Calculated properties

r2SCAN ΔSCF run on c-silicon, substitutional Se dopant complexed with interstitial N, charge +1, atom: Si with 3 Si at 2.34 to 2.37 Å and 1 Se at 2.45 Å, 2.4 Å from the defect (remark: such values missed their lab check; one k-point can split like atoms by about 0.3 eV; the frozen core may make Si's shifts 10 to 20% too large) finished: Si 2p core-electron binding energy shift (ΔCEBE) relative to the pristine lattice = 1.08 eV, Si 2p BE shift due to initial-state effects, relative to the perfect lattice = 1.12 eV, ΔEB(Si 2p) due to final-state effects (vs. the pristine host) = -0.04 eV
HSE06 ΔSCF run on SiO2 on Si(001) under 1.5% biaxial tension, Si atom (bonded to 4 O at 1.60 to 1.62 Å; 6.0 Å into the amorphous SiO2 from the interface) in a stack (remark: atoms' shifts narrowly missed their lab check; one small model of the interface; the frozen core made Si's shifts 12% too large in test molecules; includes this model's interface dipole) finished: silicon 2p binding energy minus its average over the interior of the Si layer = 4.06 eV
PBEsol ΔSCF on HSE06 geometries run on SiO₂ on the polar planes of SiC (4H polytype), Si atom (bonded to 3 O at 1.62 to 1.65 Å; 1.4 Å from the defect's centre; 3.1 Å into the amorphous SiO2 from the interface at the C face (000-1) of 4H-SiC) at an O vacancy (charge 0; 3.8 Å into the amorphous SiO2 from the interface at the C face (000-1) of 4H-SiC) in a stack (remark: atoms' shifts narrowly missed their lab check; one small model of the interface; the frozen core made Si's shifts 12% too large in test molecules; includes this model's interface dipole) finished: Si 2p core-level shift relative to the mean binding energy inside defect-free 4H-SiC = 1.75 eV, initial-state component of the Si 2p binding-energy shift, referenced to the average peak position inside pristine 4H-SiC = 1.01 eV, screening term in ΔEB(Si 2p), with the mean line inside the defect-free 4H-SiC taken as zero = 0.74 eV